Simulation summary

1. SrV2O6 (No. 12): PBEsol K_0 27 GPa
2. KRb2InF4 (No. 6): r2SCAN calculated smallest valence-to-conduction band gap at the same k-point 4.007 eV
3. In3Y2SbTe6 (No. 8): HSE06 average electron effective mass 0.33 m_0
4. ZnGa2HfN4 (No. 121): PBEsol cell volume per atom 12.3 Å3/atom
5. KInO2 (No. 164): rMGGAC calculated smallest valence-to-conduction band gap at the same k-point 3.310 eV
6. YAsTe (No. 129): PBEsol E_f -1.21 eV/atom
7. Ga3AlP2As2 (No. 156), ε_[1-100] = +1.6%, uniaxial: r2SCAN E_strain 2.295 meV per atom, σ (uniaxial, tension positive) 2.134 GPa
8. W2AlRh (No. 25): HSE12 calculated bandgap 0.00 eV